DFT results

Ga3Na3O8V (#12) | r2SCAN+U shifted to the HSE06 gap | lowest photon energy with direct absorption coefficient α_dir ≥ 1 μm⁻¹: 3.15 eV | calculated optical absorption onset relative to E_g: 0.18 eV | lowest photon energy with direct absorption coefficient α_dir ≥ 10 μm⁻¹: 4.56 eV | direct-transition absorption coefficient α(589 nm): 0.00 per μm | ideal solar cell efficiency for a 0.5 μm thick absorber with direct absorption only: 1.0 %
C7H14N2O4 (#2) | r2SCAN+rVV10 | heat of formation: -0.45 eV atom⁻¹
Br6PbU (#15) | r2SCAN+rVV10 | average volume per atom: 36.9 Å³ per atom
TlPb2Cl5 (P21/c) | r2SCAN+rVV10 | m_e* along a: 0.53 m_0 | electron effective mass along c: 0.81 m_0 | electron effective mass along [010]: 2.1 m_0
MnP2S6 (R3) | r2SCAN+rVV10 | shear modulus: 17.1 GPa | elastic modulus (E): 42.3 GPa | Poisson's ratio: 0.23 | mass density: 2.73 g/cm³ | bulk modulus of elasticity: 22.0 GPa | universal anisotropy: 5.0
Rb3NaCe2S6 (C2/m) | r2SCAN+rVV10 | heat of formation: -1.82 eV atom⁻¹
Ag5CaIn7 (#44) | DFT (r2SCAN) | lightness in the CIE L*a*b* color space: 89 | CIELAB a* (+ red, − green): 1 | b* coordinate in CIELAB colour space: 1 | chroma (C*_ab): 1
C10H16BrCuN4S2 (#15) | r2SCAN+rVV10 shifted to the HSE06 gap | n(0): 1.77 | ion-clamped dielectric constant: 3.13 | index of refraction n for 589 nm light: 1.81 | zero-frequency electronic birefringence Δn(0): 0.116 | optical birefringence at 589 nm: 0.143 | ν_d: 23
Cu3La4Sb8 (#115) | r2SCAN+rVV10 | average volume per atom: 26.1 Å³ per atom
Ba2CaO6Re (#225) | hybrid DFT (HSE06) | size of the largest magnetic moment inside any rhenium atomic sphere: 0.45 μ_B
FeMo2O8Rb (#164) | r2SCAN+U shifted to the HSE06 gap | real part of the refractive index at 589 nm with the electric field perpendicular to c: 1.95 | RI at 589 nm (along c): 1.96
GdLuV2O8 (I-4m2) | hybrid DFT (HSE06) | calculated electronic band gap: 4.47 eV